Computed values

Crystal  Functional  Remark  Reaction enthalpy at 298 K [kJ/mol]
gas-phase ligand exchange WH2Cp2 + SiH3N(CH3)2 → WH(N(CH3)2)Cp2 + SiH4  PBE0-D3(BJ)//ωB97X-D3(BJ)  not checked against measurements  74.6